Computed values

crystal	space group	theory	mean distance from Cs to its 8 nearest neighbours [Å]	mean distance from K to its 8 nearest neighbours [Å]
ordered Cs$_{1.5}$K$_{0.5}$Se$_3$	Cm	DFT-PBE	3.760	3.668